Crystal & Case & Method & Remark & pre-reaction complex (PRC) formation energy from the free gas molecule and the empty glass host [eV] \\
\hline
organosilica glass (SiCOH) with Si:CH3 = 3:2 (model composition Si$_{27}$C$_{18}$O$_{45}$H$_{54}$) & reaction Si-CH3 + H2O → Si-OH + CH4 of one molecule with one Si-CH3 bond, scission of one 1.84 Å bond chosen for its low-energy product, with 3 O and 1 C around the attacked silicon and 3 H and 1 Si around the leaving carbon, whose other bonds lie 107°, 112° and 113° from it & rev-vdW-DF2 on r²SCAN+rVV10 geometries & not checked against measurements; the glass is a bond-switching model & -0.14 \\
hydrogenated amorphous silicon carbonitride (a-SiCN:H, 39 at.% H, Si$_{36}$N$_{22}$C$_{28}$H$_{54}$ cell) & reaction Si-CH3 + HCl → Si-Cl + CH4 of one molecule with one Si-CH3 bond, for a single Si–C bond of 1.87 Å chosen as representative, the attacked Si having 1 H and 3 C nearest neighbours and the leaving C having 3 H and 1 Si, at 105°, 113° and 114° to the bond & r²SCAN on r²SCAN+rVV10 geometries & not checked against measurements; the glass is a bond-switching model & -0.35 \\
hydrogenated amorphous silicon carbide (SiC:H) with 42% H (modelled as Si40C44H60) & reaction Si-Si + H2 → Si-H + H-Si of one molecule with one Si-Si bond, at one 2.41 Å bond picked as typical, with the attacked Si bonded to 3 C and 1 Si, and the leaving Si to 3 C and 1 Si at angles of 100°, 104° and 118° to the bond & rev-vdW-DF2 on r²SCAN+rVV10 geometries & not checked against measurements; the glass is a bond-switching model; other bonds change too; the molecule is no longer intact at the start & 1.87 \\